DFT results

According to HSE06, vacant O site near the boundary between non-crystalline Hf0.5Zr0.5O2 and non-crystalline SiO2 (d = 5.6 Å from interface 1 into a-Hf0.5Zr0.5O2, local coordination 3 × Zr) (remark: one site in one model; shallow levels aren't counted; a lower structure may be missing) has a thermodynamically stable charge state with EF at the valence band maximum of amorphous Hf0.5Zr0.5O2 of 2 e and a stable charge state with the Fermi level at the conduction band minimum of a-Hf0.5Zr0.5O2 of -2 e.